{"compound": "tetragonal Nb₅Ni₂", "space_group": "I4/mmm", "system": "P = 16 GPa", "method": "PET-MAD-S 1.6 (machine-learned potential)", "atomic volume [Å^3/atom]": 14.6}
{"compound": "CoIr3", "space_group": "I4/mmm", "method": "PBEsol", "ρ [g/cm^3]": 20.00, "mean NN distance [angstrom]": 2.650, "lattice parameter a [angstrom]": 3.748, "c [angstrom]": 7.516, "mean bond length between the Ir site and its 12 nearest neighbours [angstrom]": 2.652}
{"compound": "orthorhombic HfGe₂", "space_group": "Cmcm", "method": "SevenNet-0 (machine-learned potential)", "formation enthalpy [eV per atom]": -0.50}
{"compound": "tetragonal YScAu₂Cd₂", "space_group": "P4/mmm", "system": "(110) in-plane biaxial strain of -3%", "method": "SevenNet-0 (machine-learned potential)", "strain energy E_s [meV/atom]": 17.71, "mean in-plane normal stress in the tension-positive convention [GPa]": -4.785}
{"compound": "MgAl2GeO6", "space_group": "P-3m1", "method": "r2SCANh", "theoretical minimum vertical band gap [eV]": 1.514}
{"compound": "monoclinic Nb₂TaSiGe₅", "space_group": "C2", "system": "(001) in-plane biaxial strain of +2.4%", "method": "r2SCAN", "DOS within ~0.2 eV of E_F [states/eV per atom]": 0.358, "strain energy E_s [meV/atom]": 18.81, "mean in-plane normal stress in the tension-positive convention [GPa]": 7.523}
{"compound": "trigonal CdLaAu₂Zn₂", "space_group": "P3̄m1", "system": "under uniaxial strain of +2.25% in the [112̄0] direction", "method": "r2SCAN+SOC", "DOS within ~0.2 eV of E_F [states/eV per atom]": 0.515}
{"compound": "Y2Ta2Rh3", "space_group": "R-3m", "method": "PBEsol", "formation enthalpy [eV per atom]": -0.43}